According to r²SCAN, an In atom (bonded to 5 O; to 6 O without the defect; 2.46 Å from the defect) at an O vacancy holding one H (charge -1; as H on metal; the missing O was bonded to 2 In and 2 Zn; nearest metals In at 2.0 Å, Zn at 2.0 Å, In at 2.5 Å, Zn at 2.8 Å and Ga at 3.6 Å) in a-InGaZnO<sub>4</sub> (remark: such values missed their lab check, which had only other elements; a learned potential made the glass; it may ionize in a larger cell; metals trap two of the electrons, and in HSE06 such forms are almost never as stable as charge +1; the sign means little, as η is near 1) has a ¹¹⁵In quadrupole coupling C_Q (eQV_zz/h) of 244 MHz and a quadrupolar asymmetry parameter η<sub>Q</sub> of 0.94.